Simulation summary

At the PBE0-D3(BJ)//ωB97X-D3(BJ) level, gaseous AsOCl2 (name: dichlorooxoarsenic) (remark: not checked against measurements) shows a vertical ionisation energy (VIE) of 10.65 eV, an adiabatic ionization energy of 9.66 eV, a vertical electron affinity of 3.50 eV, an adiabatic electron affinity (AEA) of 4.09 eV and an anion VDE of 4.47 eV.
According to ωB97M-V//ωB97X-D3(BJ), gaseous TeBr2 (name: tellurium dibromide) (remark: not checked against measurements) has a vertical ionisation energy (VIE) of 8.63 eV, an adiabatic ionization energy of 8.58 eV, a vertical electron affinity of 1.09 eV, an adiabatic electron affinity (AEA) of 2.71 eV and an anion VDE of 3.77 eV.
At the scalar-relativistic LDA level, an isolated system of one neutral silicon atom and one neutral molybdenum atom (lowest electronic state found, relative to the separate atoms) (remark: not checked against measurements) shows an E_int at R = 1.1 Å of 63.86 eV, an E_int at R = 1.2 Å of 39.81 eV, an E_int at R = 1.3 Å of 24.20 eV, an E_int at R = 1.4 Å of 14.21 eV, an E_int at R = 1.5 Å of 7.732 eV and an E_int at R = 1.6 Å of 3.391 eV.
According to B2GP-PLYP-D3(BJ)//ωB97X-D3(BJ), the gas-phase dissociative ionization e⁻ + MgMeCl → MgMe⁺ + Cl + 2 e⁻ (remark: not checked against measurements) has a thermodynamic energy threshold E_thr at 0 K of 11.43 eV.
At the RPBE-D3//r2SCAN+rVV10 level, H2 adsorbed on amorphous SiO2 functionalized with Si-CH3 groups at 4.1 per nm² (coverage 0.69 per nm², intact) (remark: not checked against measurements; one small patch, and a learned potential made the glass) shows a binding energy to the surface (negative if bound) of -0.11 eV.
According to rev-vdW-DF2, O atom adsorbed on Ir(111) at a CH2CHCH2 precoverage of 1.9 nm⁻² (1.03 nm² cell) (remark: this method missed its lab check on clean surfaces) has a formation energy relative to H2O(g) and H2(g) of 0.46 eV and a shift in adsorption energy vs. the clean surface (positive if weaker) of 0.02 eV.
At the r2SCAN+rVV10//rev-vdW-DF2 level, the step NH3* + Cl* → NH2* + HCl* on the Al-terminated γ-TiAl(110) surface (remark: the same calculation in rev-vdW-DF2 missed its lab check; a lower minimum lies just before the saddle; the slab's lower magnetic state isn't used) shows a transition-state energy relative to the separately adsorbed reactants of 1.57 eV.
According to r²SCAN, nitrogen at the oxygen position paired with interstitial hydrogen in InGaZnO4 in P2/m (Ga and Zn ordered in rows, charge 0, on the O site with 2 Ga at 1.90 Å and 2 Zn at 1.99 to 2.34 Å) (remark: such values missed their lab check, which had only other elements) has an initial-state Zn 2p core-level binding energy shift relative to the pristine crystal for an atom 2.0 Å from the defect center of 0.05 eV, a ΔEB(Ga 2p) relative to the perfect crystal (initial state, mean of 2 atoms 2.0 Å from the defect centre) of -0.11 eV, an initial-state In 3d core-level binding energy shift relative to the pristine crystal for an atom 2.8 Å from the defect center of 0.17 eV, an initial-state Zn 2p core-level binding energy shift relative to the pristine crystal for an atom 3.1 Å from the defect center of 0.17 eV and an initial-state In 3d core-level binding energy shift relative to the pristine crystal for an atom 4.3 Å from the defect center of -0.05 eV.